| formula | symmetry | system | method | remark | electron affinity [eV] |
|---|---|---|---|---|---|
| Bi2 O6 Sr1 | P-31m, No. 162 | (11-20) surface, 11.2 Å thick layer | PBEsol | - | 6.20 |
| N2 O1 Ta1 Y1 | Pnma, No. 62 | (100) surface, 5.7 Å thick layer | HISS+SOC | - | 2.09 |
| Ca2 Pd1 | P-62m, No. 189 | (10-10) surface, 6.8 Å thick layer | HSE06 | doubtful: this k-mesh is coarse for a metal | 2.81 |
| FeSbSe | P21/c | (010) surface, 6.0 Å film | HSE06 | - | 4.39 |
| Cs2GeF2Cl4 | I4/mmm | (100) surface, 14.0 Å film | PBEsol | - | 3.72 |
| Ba1 Mg1 Si1 | Pnma, No. 62 | (010) surface, 11.9 Å thick layer | HISS+SOC | - | 2.68 |
| ordered BaSe0.5Te0.5 | R-3m, No. 166 | (11-20) surface, 14.3 Å thick layer | r2SCAN | - | 2.21 |
| Cl1 Hf1 Se2 Tl1 | P21/m, No. 11 | (100) surface, 8.2 Å thick layer | WC | - | 3.94 |